Formula; Space group; Theory; Result
hexagonal hafnium iridium germanide HfIrGe; P-62m, #189; DFT-r2SCAN; resistivity times mean free path along worst axis 614 ×10⁻¹⁶ Ω m²
Pd4In; C2/m; DFT-r2SCAN; mean interband ε2 from 800 to 2500 nm 45
orthorhombic Ti3NSe; Cmcm, #63; DFT-r2SCAN; "elastic constant (C44) 75.2 GPa; elastic constant (C55) 99.2 GPa; elastic constant (C66) 116 GPa"
orthorhombic bismuth ruthenium oxide Bi3RuO7; C2221, #20; DFT-r2SCAN; sizes of spin moments (with spin-orbit coupling, Ru) 1.29 μB